## trigonal WNbS3Se (P3m1, No. 156), neutral Se vacancy (V_Se), 24-atom host supercell
GFN1-xTB (tight binding) results
DOS within ~0.4 eV of E_F: 0.479 states/eV per atom